Calculated properties

elementary step WOCl$_{4}$* → WOCl$_{3}$* + Cl* on Si-terminated WSi$_{2}$(112) (tetragonal phase) at an initial Cl* coverage of 6.4 nm⁻², supercell area of 1.24 nm² | optB88-vdW//rev-vdW-DF2 (remark: the same calculation in rev-vdW-DF2 missed its lab check on clean surfaces' barriers; the surface itself rearranges; the layer has a lower arrangement that the search missed; may include a further rebuilding of the surface; only an estimate, as no saddle converged) | E$_{a}$ from the adsorbed reactant 0.71 eV